r2SCAN meta-GGA gives magnesium disulfate (space group P-1) a S 3p orbital occupancy per atom of 1.3, an occupied S 3p band centre relative to the VBM of -6.34 eV, an O 2p orbital occupancy per atom of 4.9 and an occupied O 2p band centre relative to the VBM of -2.93 eV.
r2SCAN+U predicts that CaCoGe2O6 (space group C2/c) has an O 2p orbital occupancy per atom of 5.1 and an occupied O 2p band centre relative to the VBM of -3.54 eV.